{"compound": "bare monoclinic-phase HfO2 (-111) substrate", "system": "surface Hf atom (bonded to 6 O, and to O of the adsorbate; 1.3 Å below the adsorbate-free surface's top heavy atom) beside intact adsorbed EtCOOH, adsorbate coverage of 0.76 per nm²", "method": "PBEsol ΔSCF on r²SCAN+rVV10 geometries", "remark": "its lab check passed, but had no case like this; at best metastable, as a reacted form is lower; a bond of the surface opens; less sure for a transition metal in a compound", "Hf 4f7/2 binding energy shift relative to the substrate peak [eV]": 0.08}